We ran RPBE on rescaled rev-vdW-DF2 geometries on P diffusion toward the bulk at the Si-terminated (111) surface of C54 TiSi₂ (axes a < b < c, 1.5 P atoms/nm², from its most stable site up to 2.15 Å deep to that 2.15 to 4.3 Å deep) (remark: not checked against measurements; the clean surface is partly reconstructed; a host atom moved far off its site; metastable, as a structure with a displaced host atom lies over 1 eV lower; the saddle leads to a state with a displaced host atom; not the effective barrier, as the route passes a lower minimum that would trap the atom) and found that its saddle-point energy relative to the initial site, ZPE not included is 1.16 eV.